First-principles data

ωB97X-D3(BJ) predicts that the reactant complex (RC) for the ligand-exchange reaction MoF₅ + SiH₃N(CH₃)₂ → Mo(N(CH₃)₂)F₄ + SiH₃F in the gas phase (S = 1/2) has a d(Si–F) for the bond formed by the reaction of 2.71 Å and a Mayer bond index of the Si-F bond that the reaction creates of 0.05.
ωB97X-D3(BJ) predicts that the GaH₂F···SiH₃F product complex formed by gas-phase ligand exchange between GaHF₂ and SiH₄ (singlet state) has a d(Si–F) for the bond formed by the reaction of 1.66 Å and a Mayer bond index of the Si-F bond that the reaction creates of 0.86.
B3LYP-D4/C-PCM gives the second transition state in the aqueous cleavage of the Si-F bond of Si(OH)3-F by acid hydrolysis with H3O⁺ (2 further explicit waters, etchant at 1 mol/L, associative path; at this point: Si-F breaks and 2 H transfers) a d(Si–F) for the bond to the leaving group of 2.219 Å and an absolute value of the imaginary frequency of 213 1/cm.